formula; space group; method; remark; result
NbFeAs; No. 216; DFT (PBEsol); -; static dielectric constant ε_0 40.6
pyrite-type ruthenium disulfide; No. 205; PET-OMAD-S (machine-learned potential); without LO-TO splitting; highest Γ-point phonon frequency 421 cm^-1
NaLi3F4; No. 221; DFT (LDA); -; volume per atom 8.8 A^3/atom
LuNbO4 (lutetium niobate); No. 141; DFT (r2SCAN); doubtful: it includes the strain energy of another functional's geometry; formation energy from the elements -3.22 eV per atom